Computed values

Si(110), with one H on each top Si atom, etch step (*Si)(*SiH)2Si(OH) + HF(g) → (*Si)(*SiH)SiF(OH) + *SiH2 (HF breaking the Si-Si chain bond), 1.25 nm² cell
functional: HSE06-D3(BJ)//r2SCAN+rVV10 with a CCSD(T) cluster correction
remark: r2SCAN+rVV10 missed its lab check on barriers
activation barrier relative to the adsorbed reactants: 2.20 eV
energy of the transition state with respect to the infinitely separated reactants: 1.81 eV
reverse barrier height: 2.01 eV

amorphous SiO2 surface with an OH density of 4.1 nm⁻², etch step (*O)3SiF + HF(g) → (*O)2SiF2 + *OH (HF breaking the Si-O back bond), site with one Si atom initially bonded to one F (1.59 Å) and three O (1.60, 1.63, 1.63 Å), 1.45 nm² surface cell
functional: ωB97M-V//r2SCAN+rVV10
remark: r2SCAN+rVV10 missed its lab check on barriers; one patch of a glass that a learned potential made; one site of one small amorphous model; the reference surface relaxed to a lower form; the surface is metastable, as it has a lower form
activation barrier relative to the adsorbed state: 1.22 eV
E_TS − E_separated reactants: 0.72 eV
activation energy of the reverse reaction: 1.78 eV

β-Si3N4(0001) bearing 6.0 NH2 groups and 6.0 NH groups per nm², reaction N-H* + N-SiH(NMe2)2* → (N)2SiH(NMe2)* + HNMe2 (later ligand exchange; following N-H* + SiH(NMe2)3 → N-SiH(NMe2)2* + HNMe2; the grafted Si is bonded to one NH of the surface), in-plane supercell area 1.50 nm²
functional: RPBE//r2SCAN+rVV10
remark: r2SCAN+rVV10 missed its lab check on barriers; a lower path may exist; may be largely strain
E_act: 2.26 eV
reverse barrier from an intermediate: 1.45 eV
overall energy barrier including desorption (largest rise from any state to a later one): 2.31 eV

O-terminated TiN(111) with 1 ML O on the sites of the next N layer and H on 1/3 of the O atoms, reaction O-H* + Ru(EtCp)(NC4H4) → O-Ru(NC4H4)* + EtCpH (Ru(EtCp)(NC4H4) = (ethylcyclopentadienyl)(pyrrolyl)ruthenium), in-plane cell area 0.93 nm²
functional: optB88-vdW//r2SCAN+rVV10
remark: r2SCAN+rVV10 missed its lab check on barriers; the path was followed in a higher electronic state
activation energy from the adsorbed state: 2.33 eV
energy of the transition state with respect to the separated reactants: 0.86 eV